Computed values

* a-InGaZnO4 (low density, 5.24 g/cc), O atom (bonded to 2 Ga and 1 Zn; 3.81 Å from the defect) at an O vacancy (charge +2; the missing O was bonded to 1 In, 1 Ga and 1 Zn; nearest metals In at 2.5 Å, Zn at 2.7 Å, Ga at 2.8 Å, Zn at 3.0 Å and In at 3.1 Å): HSE06 on r2SCAN geometries (remark: such values missed their lab check; a learned potential made the glass) ¹⁷O quadrupolar coupling constant C_Q 5.01 MHz
* a-InGaZnO (In:Ga:Zn = 2:3:1), O atom (bonded to 2 Ga and 1 Zn at 1.85 to 1.97 Å), non-defective cell, melt-quench realization 1: HSE06 on r2SCAN geometries (remark: such values missed their lab check; a learned potential made the glass) ¹⁷O quadrupolar coupling constant C_Q 5.64 MHz
* a-InGaZnO (In:Ga:Zn = 3:1:1), O atom (bonded to 3 In and 1 Zn; 3.04 Å from the defect) at an O vacancy (charge 0; the missing O was bonded to 2 In and 1 Zn; nearest metals In at 1.7 Å, Zn at 1.8 Å, In at 1.9 Å, In at 3.3 Å and Zn at 3.3 Å): LAK on r2SCAN geometries (remark: such values missed their lab check; a learned potential made the glass; it may ionize in a larger cell; includes a lasting rearrangement of the glass) ¹⁷O quadrupolar coupling constant C_Q -1.83 MHz
* non-crystalline In-Ga oxide of metal composition In:Ga = 1:2, O atom (bonded to 2 In and 1 Ga; 3.67 Å from the defect) at interstitial H (charge -1; as a hydroxyl; nearest metals Ga at 2.4 Å, In at 2.5 Å, In at 2.8 Å, Ga at 2.9 Å and Ga at 3.0 Å): LAK on r2SCAN geometries (remark: such values missed their lab check; a learned potential made the glass; it may ionize in a larger cell; metals trap two of the electrons, and in HSE06 such forms are almost never as stable as charge +1) ¹⁷O quadrupolar coupling constant C_Q 4.88 MHz
* amorphous In-Ga-Zn oxide (In:Ga:Zn = 2:1:1), O atom (bonded to 1 In, 2 Ga and 1 Zn; 3.24 Å from the defect) at an O vacancy (charge +2; the missing O was bonded to 3 In and 1 Zn; nearest metals In at 2.1 Å, In at 2.4 Å, Zn at 2.5 Å, In at 2.8 Å and Zn at 3.1 Å): HSE06 on r2SCAN geometries (remark: such values missed their lab check; a learned potential made the glass; includes a lasting rearrangement of the glass) ¹⁷O quadrupolar coupling constant C_Q -3.90 MHz
* amorphous In-Ga-Zn oxide (In:Ga:Zn = 10:1:1), O atom (bonded to 3 In at 2.06 to 2.15 Å), defect-free, quenched sample 3: DFT (r2SCAN) (remark: such values missed their lab check; a learned potential made the glass) ¹⁷O quadrupolar coupling constant C_Q 4.44 MHz, electric field gradient asymmetry parameter 0.77
* a-InGaZnO (In:Ga:Zn = 2:1:3), O atom (bonded to 2 In and 1 Ga; 2.95 Å from the defect) at an O vacancy holding one H (charge +1; as H on metal; the missing O was bonded to 1 In, 1 Ga and 2 Zn; nearest metals Ga at 1.8 Å, Zn at 2.0 Å, Zn at 2.4 Å, In at 2.6 Å and Zn at 3.5 Å): LAK on r2SCAN geometries (remark: such values missed their lab check; a learned potential made the glass; the sign means little, as η is near 1) ¹⁷O quadrupolar coupling constant C_Q -3.97 MHz
* amorphous In-Ga-Zn oxide (In:Ga:Zn = 2:2:1), O atom (bonded to 2 In, 1 Ga and 1 Zn at 1.95 to 2.15 Å), defect-free, quenched sample 6: HSE06 on r2SCAN geometries (remark: such values missed their lab check; a learned potential made the glass) ¹⁷O quadrupolar coupling constant C_Q -2.08 MHz
* non-crystalline In-Zn oxide of metal composition In:Zn = 1:1, O atom (bonded to 4 In; 2.80 Å from the defect) at interstitial H (charge -1; as H on metal; nearest metals Zn at 1.8 Å, In at 1.9 Å, Zn at 2.0 Å, Zn at 3.0 Å and In at 3.1 Å): DFT (r2SCAN) (remark: such values missed their lab check; a learned potential made the glass; it may ionize in a larger cell; usually not the lowest form at this charge) ¹⁷O quadrupolar coupling constant C_Q -2.11 MHz, electric field gradient asymmetry parameter 0.56
* a-InGaZnO (In:Ga:Zn = 4:2:3), O atom (bonded to 3 In and 1 Zn; 2.97 Å from the defect) at an O vacancy holding one H (charge -1; as H on metal; the missing O was bonded to 1 In, 1 Ga and 2 Zn; nearest metals Zn at 1.6 Å, In at 2.0 Å, In at 2.2 Å, Zn at 2.3 Å and Ga at 3.0 Å): HSE06 on r2SCAN geometries (remark: such values missed their lab check; a learned potential made the glass; it may ionize in a larger cell; metals trap two of the electrons, and in HSE06 such forms are almost never as stable as charge +1) ¹⁷O quadrupolar coupling constant C_Q 3.00 MHz
* a-InGaZnO (In:Ga:Zn = 2:1:2), O atom (bonded to 2 In, 1 Ga and 1 Zn; 3.15 Å from the defect) at interstitial H (charge -1; as H on metal; nearest metals In at 1.8 Å, In at 2.0 Å, In at 3.0 Å, Ga at 3.0 Å and Zn at 3.2 Å): DFT (r2SCAN) (remark: such values missed their lab check; a learned potential made the glass; usually not the lowest form at this charge) ¹⁷O quadrupolar coupling constant C_Q -1.47 MHz, electric field gradient asymmetry parameter 0.44
* a-InGaZnO (In:Ga:Zn = 1:3:2), O atom (bonded to 2 Ga and 1 Zn; 3.71 Å from the defect) at interstitial H (charge +1; as a hydroxyl; nearest metals Ga at 2.4 Å, In at 2.7 Å, In at 2.7 Å, Ga at 3.0 Å and Zn at 3.3 Å): LAK on r2SCAN geometries (remark: such values missed their lab check; a learned potential made the glass) ¹⁷O quadrupolar coupling constant C_Q 5.05 MHz